DFT results

Compound & Case & Method & Calculated minimum vertical band gap [eV] \\
\hline
tungsten ditelluride & nanosheet & DFT-PBE & 1.077 \\